compound & case & functional & remark & result \\
\hline
MgCl$_2$ (10-14) surface & ligand transfer Cl* + CH3COOH → CH3COO* + HCl, which hands CH3COO to a top Mg atom (originally bonded to 5 Cl), 1.56 nm² surface cell & r2SCAN+rVV10 & - & length of the new O-Mg bond in the product 1.92 Å \\
Ge dangling bond with two Ge and one O back bonds near the Ge(001)/GeO$_2$ interface & 0.9 Å into the Ge from interface 1, total charge 0, reaction: among the atoms of Ge-H + HCl, a step that breaks Ge-H and O-H and forms Ge-Cl and H-H & HISS & one path at one site in one model; a more direct path may be much lower; the products have a lower arrangement; not checked against measurements & reverse barrier 0.15 eV \\